Cs<sub>2</sub>CdSnTeSe<sub>3</sub> (Cm) by DFT-PBEsol -> volume 33.9 Å³ per atom
Cd<sub>6</sub>S<sub>2</sub>Se<sub>3</sub>Te (Pm) by DFT-r2SCAN -> hole mass (harmonic mean over directions) 0.304 m_e
monoclinic ReMo2S4Se2 (Cm, no. 8) by mBEEF (remark: doubtful: the average over energy may be far from the value at the Fermi level itself, and can even change the other way) -> density of states within about 0.2 eV of the Fermi level 0.555 states/eV per atom
Rb<sub>2</sub>AgCrI<sub>6</sub> (P-3m1) by MS1 -> largest spin moment on one atom 3.078 μB
CH<sub>3</sub>Cl (Cmc2<sub>1</sub>), under 3 GPa pressure by DFT (LDA) -> volume 8.8 Å³ per atom
Sn<sub>8</sub>Si<sub>7</sub>C (R3m), under 4 GPa pressure by DFT-r2SCAN -> volume 24.4 Å³ per atom
ordered TiIn<sub>0.8</sub>Ga<sub>0.2</sub> (P4/mmm) by WC -> density of states within about 0.2 eV of the Fermi level 0.853 states/eV per atom
CoNiCu3Al5 (Cm) by PET-OMat-S (machine-learned potential) -> lowest optical phonon at the zone centre (negative if imaginary) 101.4 cm⁻¹
HfPdNiAl (P-6m2) by DFT (LDA) -> volume 14.9 Å³ per atom
Mg<sub>2</sub>Y<sub>6</sub>N (Fm-3m) by DFT (LDA) -> density of states within about 0.2 eV of the Fermi level 1.248 states/eV per atom
RuNb<sub>3</sub>C<sub>2</sub>N<sub>2</sub> (P3m1) by r2SCAN+rVV10 -> density of states within about 0.2 eV of the Fermi level 0.422 states/eV per atom
alpha-As<sub>2</sub>Te<sub>3</sub> (C2/m), strained +3% in shear between [001] and [010] by rev-vdW-DF2 -> energy relative to the unstrained cell 3.196 meV/atom, shear stress 1.186 GPa
Hf<sub>2</sub>SiNi<sub>4</sub>Ge<sub>4</sub> (Immm) by DFT-PBEsol -> formation energy -0.44 eV per atom
Ir<sub>4</sub>CoAl<sub>5</sub> (P4/mmm), biaxially strained by +2.4% in the (001) plane by DFT-r2SCAN -> lattice constant a 3.041 Å, lattice constant c 14.54 Å, density 11.89 g/cm³, mean distance to the nearest neighbour 2.580 Å, shortest distance from Ir to its first shell of neighbours 2.601 Å, longest distance from Ir to its first shell of neighbours 3.041 Å
Sn<sub>6</sub>H<sub>18</sub>F<sub>2</sub>N<sub>2</sub>Pd (C2/m), under 3 GPa pressure by r2SCAN+rVV10 -> volume 12.0 Å³ per atom
ordered MoS<sub>0.5</sub>Se<sub>1.5</sub> (P2<sub>1</sub>/m) by r2SCAN+D3(BJ) -> formation energy -0.82 eV per atom